Crystal & System & Theory & Remark & Quadrupole coupling C_Q of ¹⁷O [MHz] & Field-gradient asymmetry η \\
\hline
low-density amorphous InGaZnO$_{4}$ (5.53 g/cm³) & O atom (bonded to 1 In and 2 Ga; 2.83 Å from the defect) at an O vacancy (charge +2; the missing O was bonded to 2 In and 1 Ga; nearest metals In at 2.1 Å, In at 2.5 Å, Ga at 2.6 Å, Ga at 3.2 Å and Zn at 3.6 Å) & DFT (r2SCAN) & such values missed their lab check; a learned potential made the glass; includes a lasting rearrangement of the glass & 5.45 & 0.50 \\